When O-deficient, Ca-doped monoclinic Hf<sub>0.5</sub>Zr<sub>0.5</sub>O<sub>2</sub> (P21/c), 6.25% of cation sites holding Ca and 3.12% of O sites empty for charge neutrality (clamped to the polar phase's (111) plane at 0% biaxial strain, in its own lowest orientation, one quasi-random Hf15Zr15Ca2O62 cell) is calculated with r²SCAN+rVV10 (remark: the monoclinic phase is strongly distorted), the Born effective charge Z* of Ca (average) is 2.57 e, the Born effective charge Z* of Hf (average) is 5.17 e, the Born effective charge Z* of Zr (average) is 5.22 e and the Born effective charge Z* of O (average) is -2.60 e.